Calculated properties

According to r2SCAN+SOC, Hf_{Ca} in CaLaPd5P2 (space group P4/mmm) (site fraction 1/4) (remark: doubtful: it includes the strain energy of another functional's geometry) has a substitution energy E_sub of -0.32 eV.
According to DFT (r2SCAN), Ni substituting for Rh in A15 Cr3Rh (space group Pm-3n) (1 in 8) has a substitution energy E_sub of -0.01 eV.
At the DFT (r2SCAN) level, Sb substituting for Sn in CaLaAuSn (space group F-43m) (1 in 8) (remark: doubtful) shows a substitution energy E_sub of -0.81 eV.
At the DFT-PBEsol level, Mg_{Cu} in Cu2CdGeTe4 (space group I-42m) (site fraction 1/8) shows a substitution energy E_sub of -0.87 eV.